First-principles data

We ran LAK on r²SCAN geometries on an O atom (bonded to 1 Ga and 2 Zn; 3.33 Å from the defect) at an O vacancy holding one H (charge +1; as H on metal; the missing O was bonded to 2 Ga and 2 Zn; nearest metals Ga at 1.8 Å, Ga at 1.9 Å, Zn at 2.6 Å, Zn at 3.3 Å and Zn at 3.6 Å) in underdense amorphous InGaZnO4 of density 5.24 g/cm³ (remark: such values missed their lab check; a learned potential made the glass) and found that its ¹⁷O QCC (C_Q) is -3.13 MHz.